First-principles data

Crystal; Case; Theory; Remark; Result
180° domain wall on (010) in polar orthorhombic (Pca21) HfO₂; 0% a-axis and -1.5% b-axis strain transverse to the polar axis, tetragonal pattern maintained, polar layers in registry; r²SCAN+rVV10; not checked against measurements; "calculated band gap (of a single domain, on the supercell's k-mesh) 4.99 eV; calculated band gap (with the walls, on the supercell's k-mesh) 4.88 eV; valence band edge relative to a single domain's 0.14 eV; conduction band edge relative to a single domain's 0.03 eV"
monoclinic (P21/c) Hf0.5Zr0.5O2 with Ba on 6.25% of the cation sites and compensating vacancies on 3.12% of the O sites; stress-free, one quasi-random Hf15Zr15Ba2O62 cell; HSE06; not checked against measurements; calculated band gap (counting any defect levels) 5.43 eV